First-principles data

Crystal	Symmetry	Case	Theory	Remark	Result
4H-SiC	P63mc	Ga on Si's site, 4H polytype, charge 0, spin 1/2, on the hexagonal site of Si, about C1 symmetry, nucleus: C with 4 Si at 1.89 to 1.90 Å, 6.27 Å from the atom with the most spin	r2SCAN on HSE06 geometries	in a test radical the isotropic part was over 25% off the all-electron value	¹³C Fermi contact term a 8.97 MHz; ¹³C anisotropic hyperfine parameter b (A∥ = a + 2b) 6.13 MHz
C	Fd-3m	B on C's site next to N on C's site, charge -1, spin 1/2, about Cs symmetry, nucleus: C with 4 C at 1.53 to 1.54 Å, 3.74 Å from the atom with the most spin, mean of 2 alike	DD-PBE0 on HSE06 geometries	-	¹³C Fermi contact term a 13.3 MHz; ¹³C anisotropic hyperfine parameter b (A∥ = a + 2b) 1.04 MHz; atomic spin population (Voronoi partitioning) 0.009 electrons
α-Al2O3	R-3c	C on O's site next to interstitial Cu, charge +1, spin 1, about C1 symmetry, nucleus: C with 1 Cu at 1.89 Å and 4 Al at 1.97 to 2.11 Å, part of the defect and with the most spin	hybrid DFT (HSE06)	-	¹³C Fermi contact term a 26.8 MHz; ¹³C anisotropic hyperfine parameter b (A∥ = a + 2b) 25.7 MHz; atomic spin population (Voronoi partitioning) 0.920 electrons; integrated s spin density inside the atomic PAW sphere 0.025 electrons; integrated p spin density inside the atomic PAW sphere 0.493 electrons
m-ZrO2	-	complex formed by a substitutional carbon impurity at the oxygen site and a substitutional carbon impurity at the oxygen site, charge +1, spin 1/2, on the O site with 3 Zr at a mean 2.09 Å and the O site with 3 Zr at a mean 2.09 Å, about C1 symmetry, nucleus: C with 1 C at 1.29 Å and 3 Zr at 2.24 to 2.69 Å, part of the defect, 1.29 Å from the atom with the most spin	PBEsol on HSE06 geometries	-	¹³C Fermi contact term a 10.3 MHz; ¹³C anisotropic hyperfine parameter b (A∥ = a + 2b) 18.9 MHz; atomic spin population (Voronoi partitioning) 0.217 electrons